First-principles data

Within r²SCAN, Mg2IrPd (P4/mmm) is found to have a bulk elastic modulus of 132 GPa.